Crystal  Symmetry  Theory  Charge-current spin polarization P_j (majority spin positive) [%]  Minimum directional plasma frequency [eV]  Maximum plasma frequency over all directions [eV]  ρ_0λ [10⁻¹⁶ Ω m²]  ρ_0λ along the optimal transport axis [10⁻¹⁶ Ω m²]  Resistivity–mean free path product along the least favorable axis [10⁻¹⁶ Ω m²]
Nb3Al3C  Fd-3m  r²SCAN  0.00  2.55  2.55  25.0  25.0  25.0